First-principles data

amorphous Hf0.6Y0.4O1.8 on GaN by dielectric-dependent PBE0 (remark: a learned potential made the glass) -> calculated insulator gap 6.22 eV
a-Sr<sub>0.9</sub>Zr<sub>0.1</sub>O<sub>1.1</sub>/4H-SiC stack by dielectric-dependent PBE0 (remark: a learned potential made the glass) -> calculated insulator gap 4.45 eV
a-Sc<sub>0.9</sub>Ti<sub>0.1</sub>O<sub>1.55</sub>/4H-SiC stack by dielectric-dependent PBE0 (remark: a learned potential made the glass) -> calculated insulator gap 5.87 eV
a-SiO<sub>0.8</sub>N<sub>0.8</sub>/gallium nitride stack by dielectric-dependent PBE0 (remark: a learned potential made the glass) -> calculated insulator gap 6.43 eV
amorphous Hf0.8Ti0.2O2 on 4H-SiC by dielectric-dependent PBE0 (remark: a learned potential made the glass) -> calculated insulator gap 5.59 eV
a-Sc<sub>0.7</sub>Sn<sub>0.3</sub>O<sub>1.65</sub>/4H-SiC stack by dielectric-dependent PBE0 (remark: a learned potential made the glass) -> calculated insulator gap 4.63 eV
a-Ba<sub>2</sub>Nb<sub>2</sub>O<sub>7</sub>/4H-SiC stack by dielectric-dependent PBE0 (remark: a learned potential made the glass) -> calculated insulator gap 5.99 eV
a-Si<sub>0.6</sub>Zr<sub>0.4</sub>O<sub>2</sub>/gallium nitride stack by dielectric-dependent PBE0 (remark: a learned potential made the glass) -> calculated insulator gap 7.75 eV
a-ZrO<sub>1.71</sub>N<sub>0.19</sub>/4H-SiC stack by dielectric-dependent PBE0 (remark: a learned potential made the glass) -> calculated insulator gap 4.74 eV
a-Sc<sub>0.8</sub>Zr<sub>0.2</sub>O<sub>1.6</sub>/4H-SiC stack by dielectric-dependent PBE0 (remark: a learned potential made the glass) -> calculated insulator gap 5.75 eV
a-B<sub>2</sub>O<sub>3</sub>/gallium nitride stack by dielectric-dependent PBE0 (remark: a learned potential made the glass) -> calculated insulator gap 10.4 eV
a-GaTaO<sub>4</sub>/4H-SiC stack by dielectric-dependent PBE0 (remark: a learned potential made the glass) -> calculated insulator gap 6.10 eV